DFT (r2SCAN) run on Hf3CN2 (P-1), neutral Hf vacancy (site 1 of 4), 24 atoms/cell finished: density of electronic states g(E) within roughly 0.4 eV on either side of the Fermi level = 0.167 states/eV per atom